Relaxed structures from a DFT study of these cases:
- the etch step (*Ge)(*Si)(*SiF)GeF + H(g) → (*Si)(*SiF)GeHF + *Ge• (H• breaking the Ge-Ge back bond) on Si0.5Ge0.5(100)-(2×1), with one F on each dimer atom
- the etch step H(g) → H (on the site's neighbour Ge), with the surface's Ge-Ge parted (the first reaction of H• near the Ge-Ge back bond of (*Ge)(*Si)(*SiF)GeF) on Si0.5Ge0.5(100)-(2×1), with one F on each dimer atom

They can include metastable forms, forms that only their symmetry keeps from distorting, and reference structures, such as a clean host or a free molecule. Many lattices were held, and may come from another functional. Learned potentials proposed many of the starting structures, and made any amorphous part.

A slab (8 F, 28 Ge, 17 H and 28 Si atoms, net moment 1 μB), relaxed in r2SCAN+rVV10 with the first 32 atoms held:
81
Lattice="11.0667 0 0 0 11.0667 0 0 0 22.5" pbc="T T F"
H 3.598 0.842 6.015
H 9.121 0.841 6.005
H 4.704 1.916 6.021
H 10.257 1.954 6.036
H 0.807 3.582 6.037
H 6.372 3.599 6.016
H 1.93 4.685 6.029
H 7.483 4.721 6.046
H 9.133 6.326 6.044
H 3.584 6.371 6
H 4.724 7.489 6.036
H 10.237 7.505 6.044
H 0.831 9.102 6.049
H 6.342 9.119 6.042
H 1.928 10.234 6.016
H 7.467 10.225 6.018
Ge 2.767 0 6.959
Ge 8.3 0 6.959
Si 0 2.767 6.959
Ge 5.533 2.767 6.959
Ge 2.767 5.533 6.959
Si 8.3 5.533 6.959
Si 0 8.3 6.959
Si 5.533 8.3 6.959
Si 1.383 1.383 8.343
Ge 6.917 1.383 8.343
Si 4.15 4.15 8.343
Ge 9.683 4.15 8.343
Si 1.383 6.917 8.343
Si 6.917 6.917 8.343
Ge 4.15 9.683 8.343
Ge 9.683 9.683 8.343
Si 2.734 2.789 9.666
Si 0.048 5.525 9.705
Ge 5.542 5.533 9.726
Ge 2.756 8.281 9.744
Si 8.244 8.304 9.699
Si 5.543 11.051 9.729
Ge 0.007 0.043 9.763
Ge 8.332 2.743 9.79
Ge 4.113 1.378 11.026
Ge 9.667 6.918 11.01
Si 1.37 4.113 11.087
Si 6.947 4.172 11.08
Si 1.409 9.708 11.071
Si 9.719 1.397 11.218
Ge 4.163 6.917 11.219
Ge 6.879 9.661 11.195
Ge 5.55 2.784 12.4
Si 8.286 5.556 12.394
Ge 0.024 8.335 12.406
Si 2.755 11.043 12.418
Si 0.038 2.786 12.537
Ge 2.734 5.457 12.565
Ge 8.36 11.048 12.624
Si 5.494 8.301 12.689
Si 1.428 1.345 13.811
Ge 6.881 1.419 13.936
Ge 9.688 4.244 13.863
Ge 1.327 6.922 13.885
Si 6.982 6.869 13.873
Si 9.806 9.642 13.936
Si 4.036 9.756 13.938
Ge 4.233 4.135 13.968
Si 5.05 0.461 15.099
Ge 3.289 2.192 15.092
Ge 7.794 3.342 15.124
Si 6.074 5.113 15.145
Ge 8.855 7.771 15.099
Si 10.601 6.039 15.156
Si 0.396 10.779 15.153
Ge 2.393 9.506 15.744
F 2.057 7.863 16.32
F 10.846 0.339 16.491
F 5.445 0.058 16.596
F 5.715 5.527 16.644
F 10.942 5.601 16.648
F 2.777 2.513 16.737
F 8.357 8.207 16.721
F 8.238 2.953 16.769
H 2.992 10.13 17.014

A slab (8 F, 28 Ge, 17 H and 28 Si atoms, net moment 1 μB), relaxed in r2SCAN+rVV10 with the first 32 atoms held:
81
Lattice="11.0667 0 0 0 11.0667 0 0 0 25" pbc="T T F"
H 3.598 0.842 6.015
H 9.121 0.841 6.005
H 4.704 1.916 6.021
H 10.257 1.954 6.036
H 0.807 3.582 6.037
H 6.372 3.599 6.016
H 1.93 4.685 6.029
H 7.483 4.721 6.046
H 9.133 6.326 6.044
H 3.584 6.371 6
H 4.724 7.489 6.036
H 10.237 7.505 6.044
H 0.831 9.102 6.049
H 6.342 9.119 6.042
H 1.928 10.234 6.016
H 7.467 10.225 6.018
Ge 2.767 0 6.959
Ge 8.3 0 6.959
Si 0 2.767 6.959
Ge 5.533 2.767 6.959
Ge 2.767 5.533 6.959
Si 8.3 5.533 6.959
Si 0 8.3 6.959
Si 5.533 8.3 6.959
Si 1.383 1.383 8.343
Ge 6.917 1.383 8.343
Si 4.15 4.15 8.343
Ge 9.683 4.15 8.343
Si 1.383 6.917 8.343
Si 6.917 6.917 8.343
Ge 4.15 9.683 8.343
Ge 9.683 9.683 8.343
Si 2.721 2.819 9.679
Si 0.051 5.515 9.703
Ge 5.526 5.531 9.74
Ge 2.753 8.281 9.742
Si 8.264 8.299 9.689
Si 5.547 11.048 9.715
Ge 0.001 0.038 9.769
Ge 8.333 2.741 9.785
Ge 4.117 1.389 10.991
Ge 9.675 6.894 11.014
Si 1.359 4.143 11.139
Si 6.94 4.156 11.074
Si 1.412 9.697 11.083
Si 9.716 1.397 11.223
Ge 4.136 6.923 11.235
Ge 6.909 9.662 11.158
Ge 5.566 2.742 12.386
Si 8.278 5.531 12.384
Ge 11.058 8.335 12.4
Si 2.776 11.064 12.381
Si 0.033 2.765 12.56
Ge 2.691 5.514 12.647
Si 5.537 8.305 12.625
Ge 8.348 11.047 12.62
Si 1.427 1.3 13.82
Si 6.958 6.843 13.842
Si 4.101 9.757 13.834
Ge 4.229 4.087 13.912
Ge 9.664 4.225 13.862
Si 9.778 9.627 13.942
Ge 6.847 1.38 13.969
Ge 1.665 6.591 14.65
Si 4.998 0.418 15.141
Ge 3.271 2.178 15.096
Ge 7.764 3.328 15.124
Si 6.035 5.091 15.116
Ge 8.808 7.759 15.076
Ge 2.262 8.917 15.139
Si 0.491 10.618 15.09
Si 10.497 5.988 15.252
H 2.499 5.866 15.746
F 5.647 5.524 16.602
F 0.15 11.059 16.585
F 5.366 11.06 16.631
F 2.765 2.616 16.712
F 8.288 8.18 16.693
F 8.225 2.953 16.767
F 10.524 5.511 16.777
F 2.811 8.871 16.807

A slab (8 F, 28 Ge, 17 H and 28 Si atoms, net moment 1 μB), relaxed in r2SCAN+rVV10 with the first 32 atoms held:
81
Lattice="11.0667 0 0 0 11.0667 0 0 0 25" pbc="T T F"
H 3.598 0.842 6.015
H 9.121 0.841 6.005
H 4.704 1.916 6.021
H 10.257 1.954 6.036
H 0.807 3.582 6.037
H 6.372 3.599 6.016
H 1.93 4.685 6.029
H 7.483 4.721 6.046
H 9.133 6.326 6.044
H 3.584 6.371 6
H 4.724 7.489 6.036
H 10.237 7.505 6.044
H 0.831 9.102 6.049
H 6.342 9.119 6.042
H 1.928 10.234 6.016
H 7.467 10.225 6.018
Ge 2.767 0 6.959
Ge 8.3 0 6.959
Si 0 2.767 6.959
Ge 5.533 2.767 6.959
Ge 2.767 5.533 6.959
Si 8.3 5.533 6.959
Si 0 8.3 6.959
Si 5.533 8.3 6.959
Si 1.383 1.383 8.343
Ge 6.917 1.383 8.343
Si 4.15 4.15 8.343
Ge 9.683 4.15 8.343
Si 1.383 6.917 8.343
Si 6.917 6.917 8.343
Ge 4.15 9.683 8.343
Ge 9.683 9.683 8.343
Si 2.734 2.79 9.667
Si 0.048 5.523 9.704
Ge 5.543 5.531 9.727
Ge 2.756 8.28 9.745
Si 8.244 8.306 9.699
Si 5.541 11.053 9.728
Ge 0.004 0.045 9.761
Ge 8.328 2.746 9.791
Ge 4.112 1.378 11.027
Ge 9.664 6.913 11.007
Si 1.368 4.112 11.09
Si 6.943 4.17 11.084
Si 1.407 9.71 11.067
Si 9.716 1.399 11.217
Ge 4.165 6.915 11.217
Ge 6.877 9.663 11.193
Ge 5.545 2.783 12.407
Si 8.283 5.553 12.396
Ge 0.019 8.336 12.397
Si 2.753 11.043 12.416
Si 0.034 2.783 12.54
Ge 2.737 5.457 12.564
Ge 8.354 11.051 12.622
Si 5.493 8.3 12.687
Si 1.422 1.338 13.812
Ge 6.877 1.42 13.942
Ge 9.683 4.24 13.868
Ge 1.321 6.921 13.873
Si 6.974 6.864 13.872
Si 9.797 9.638 13.927
Si 4.035 9.752 13.932
Ge 4.225 4.129 13.976
Si 5.044 0.456 15.103
Ge 3.279 2.184 15.099
Ge 7.788 3.343 15.137
Si 6.066 5.112 15.148
Ge 8.847 7.77 15.093
Si 0.39 10.763 15.145
Si 10.598 6.042 15.15
Ge 2.39 9.493 15.732
F 2.068 7.85 16.314
F 10.846 0.315 16.489
F 5.435 0.053 16.602
F 5.704 5.536 16.643
F 10.947 5.61 16.642
F 2.772 2.505 16.745
F 8.36 8.206 16.718
F 8.234 2.957 16.782
H 2.982 10.127 17.001

A slab (8 F, 28 Ge, 17 H and 28 Si atoms, net moment 1 μB), relaxed in r2SCAN+rVV10 with the first 32 atoms held:
81
Lattice="11.0667 0 0 0 11.0667 0 0 0 25" pbc="T T F"
H 3.598 0.842 6.015
H 9.121 0.841 6.005
H 4.704 1.916 6.021
H 10.257 1.954 6.036
H 0.807 3.582 6.037
H 6.372 3.599 6.016
H 1.93 4.685 6.029
H 7.483 4.721 6.046
H 9.133 6.326 6.044
H 3.584 6.371 6
H 4.724 7.489 6.036
H 10.237 7.505 6.044
H 0.831 9.102 6.049
H 6.342 9.119 6.042
H 1.928 10.234 6.016
H 7.467 10.225 6.018
Ge 2.767 0 6.959
Ge 8.3 0 6.959
Si 0 2.767 6.959
Ge 5.533 2.767 6.959
Ge 2.767 5.533 6.959
Si 8.3 5.533 6.959
Si 0 8.3 6.959
Si 5.533 8.3 6.959
Si 1.383 1.383 8.343
Ge 6.917 1.383 8.343
Si 4.15 4.15 8.343
Ge 9.683 4.15 8.343
Si 1.383 6.917 8.343
Si 6.917 6.917 8.343
Ge 4.15 9.683 8.343
Ge 9.683 9.683 8.343
Si 2.731 2.796 9.672
Si 0.051 5.518 9.706
Ge 5.542 5.53 9.726
Ge 2.751 8.282 9.744
Si 8.25 8.304 9.694
Si 5.538 11.054 9.723
Ge 0.004 0.044 9.765
Ge 8.33 2.745 9.792
Ge 4.11 1.382 11.022
Ge 9.665 6.906 11.001
Si 1.367 4.115 11.108
Si 6.939 4.164 11.081
Si 1.41 9.712 11.075
Si 9.717 1.402 11.222
Ge 4.16 6.916 11.21
Ge 6.885 9.667 11.173
Ge 5.537 2.784 12.406
Si 8.287 5.544 12.389
Ge 0.006 8.339 12.397
Si 2.767 11.047 12.42
Ge 8.33 -0.001 12.613
Si 0.047 2.765 12.562
Ge 2.738 5.472 12.586
Si 5.508 8.3 12.652
Si 1.425 1.304 13.845
Si 6.954 6.846 13.848
Ge 6.83 1.397 13.947
Ge 9.678 4.228 13.866
Ge 1.307 6.945 13.896
Si 9.749 9.633 13.906
Si 4.07 9.737 13.904
Ge 4.202 4.101 13.981
Ge 3.271 2.165 15.147
Ge 7.764 3.328 15.124
Si 6.045 5.099 15.131
Ge 8.8 7.771 15.076
Si 0.379 10.678 15.118
Si 5.017 0.426 15.178
Si 10.558 6.054 15.155
Ge 2.349 9.317 15.57
F 10.92 0.169 16.519
F 5.598 0.024 16.605
F 5.695 5.542 16.625
H 2.401 8.165 16.576
F 2.955 10.685 16.614
F 2.757 2.654 16.742
F 10.911 5.652 16.656
F 8.313 8.207 16.699
F 8.221 2.967 16.772
